Calculated properties

* tetragonal Cu4As [I4/m]: PET-MAD-S 1.6 (machine-learned potential) bulk modulus B 118 GPa
* monoclinic Sn2Si2Ge3 [Cm], P-on-Si substitution (site 2 of 4), sublattice concentration 1/12: PET-OMAD-S (machine-learned potential) substitution energy -0.07 eV